First-principles data

Formula & Case & Functional & Remark & Result \\
\hline
an intermediate of the gas-phase ligand exchange RhCl(CO)2 + SiF4 → RhF(CO)2 + SiClF3 & singlet, with both the old and the new bonds & r²SCAN-D4//ωB97X-D3(BJ) & not checked against measurements & ΔH(298 K) relative to separated reactants -5.8 kJ/mol \\
Ag(111) (clean) & band of the symmetric Si-C stretch of CH3 bonded to Si (one mode per cell) at the reacting site after the step SiMe3(NMe2) → SiMe3* + NMe2*, in-plane cell area of 1.2 nm² & rev-vdW-DF2 & such values missed their lab check in r2SCAN+rVV10; the product may have lower forms & harmonic frequency 587 1/cm \\